1. a-InGaZnO₄ (low density, 4.75 g/cc), O atom (bonded to 1 In and 2 Ga; 2.02 Å from the defect) at an O vacancy (charge +2; the missing O was bonded to 1 In and 2 Ga; nearest metals In at 2.0 Å, Ga at 2.7 Å, Ga at 3.0 Å, Ga at 3.2 Å and Ga at 3.7 Å): r²SCAN (remark: such values missed their lab check; a learned potential made the glass; includes a lasting rearrangement of the glass) NQCC C_Q for ¹⁷O 5.73 MHz, η_Q 0.39